r2SCAN predicts that CuAgCs2Te2 (Amm2) has a volume of 36.0 Å³ per atom. PET-OMAD-S (machine-learned potential) predicts that BiRh2Ti2As (P-4m2) has a volume of 18.1 Å³ per atom. MACE-MPA-0 (machine-learned potential) predicts that MnNaSb (P4/nmm) (remark: not the ground state) has a volume of 26.5 Å³ per atom. HSE06 gives VHf2N3 (Immm) a volume of 11.1 Å³ per atom. r2SCAN gives AlNiCrTi (F-43m) (uniaxially strained by +1.2% along [001]) a volume of 14.0 Å³ per atom. AM05 predicts that InAl2GaP3As (Amm2) has a volume of 22.5 Å³ per atom. PBEsol gives Ru2Pd2Ca2Si3Ge (C2) a volume of 16.9 Å³ per atom. PBEsol predicts that Y3AsTe2 (P-3m1) has a volume of 26.6 Å³ per atom.